TiMo in #65, +0.5% biaxial strain in the (001) plane by PBE => distance from Ti to its farthest first-shell neighbor 3.194 Å, strain perpendicular to the (001) plane -0.512 %